tetragonal Rh₃Pt₅ (No. 119)
functional: BEEF-vdW
density of states within about 0.2 eV of the Fermi level: 1.972 states/eV per atom

tetragonal YAu₄Ag₂ (No. 139), -2% isotropic strain within the (001) plane
functional: vdW-DF2
density of states within about 0.2 eV of the Fermi level: 0.474 states/eV per atom

tetragonal TaMoN (No. 129), uniaxial [001] strain of -1%
functional: DFT-PBEsol
density of states within about 0.2 eV of the Fermi level: 0.269 states/eV per atom
energy relative to the unstrained cell: 1.911 meV/atom
uniaxial stress, positive in tension: -4.959 GPa

tetragonal PtAlIn (No. 129), uniaxial [100] strain of +2.25%, laterally clamped
functional: rev-vdW-DF2
density of states within about 0.2 eV of the Fermi level: 0.400 states/eV per atom
energy relative to the unstrained cell: 4.862 meV/atom
uniaxial stress, positive in tension: 3.351 GPa

tetragonal Ti₂Ir₄Ni₂B (No. 139)
functional: DFT (LDA)
density of states within about 0.2 eV of the Fermi level: 0.627 states/eV per atom

Mo4AlRuN2 (P-6m2)
functional: SCAN
density of states within about 0.2 eV of the Fermi level: 0.611 states/eV per atom

CuClI (P-1), +1.5% uniaxial strain along [100]
functional: PBEsol+D3(BJ)
density of states within about 0.2 eV of the Fermi level: 0.589 states/eV per atom

hexagonal HfPdAs (No. 189)
functional: LAK
density of states within about 0.2 eV of the Fermi level: 0.599 states/eV per atom

monoclinic La₄IrRh₃Au₂ (No. 8)
functional: DFT-PBEsol
density of states within about 0.2 eV of the Fermi level: 0.655 states/eV per atom

tetragonal PbSnSe₃ (No. 127)
functional: vdW-DF3-opt2
density of states within about 0.2 eV of the Fermi level: 0.393 states/eV per atom

tetragonal WVPd₄ (No. 123)
functional: DFT-r2SCAN
density of states within about 0.2 eV of the Fermi level: 0.868 states/eV per atom

tetragonal HfAu₂ (No. 139)
functional: WC
density of states within about 0.2 eV of the Fermi level: 0.509 states/eV per atom
mean Fermi velocity: 3.082 10⁵ m/s

rhombohedral TaV₂MoO₆ (No. 146), -1.6% isotropic strain within the (0001) plane
functional: DFT (LDA)
density of states within about 0.2 eV of the Fermi level: 0.446 states/eV per atom
spin polarisation near the Fermi level: 67.72 %
largest spin moment on one atom: 1.395 μB

orthorhombic Cu₂AuSn (No. 65), in the Cu₂InSn lattice
functional: LDA (VWN)
density of states within about 0.2 eV of the Fermi level: 0.363 states/eV per atom

MnP-type WP (No. 62), uniaxial [010] strain of +1.5%
functional: MS0
density of states within about 0.2 eV of the Fermi level: 0.375 states/eV per atom

tetragonal TiTaNiGa₅ (No. 123)
functional: TM
density of states within about 0.2 eV of the Fermi level: 0.630 states/eV per atom
spin polarisation near the Fermi level: -0.59 %
largest spin moment on one atom: 0.512 μB